DFT results

compound	symmetry	case	theory	result
AlBiS2 (aluminum bismuth sulfide)	#166	(11-20) surface plane, 10.5 Å thick	DFT-PBEsol	electron affinity χ 4.7 eV
AlSiS3	P-31m	-	BEEF-vdW	orientationally averaged effective hole mass (harmonic average) 0.531 mₑ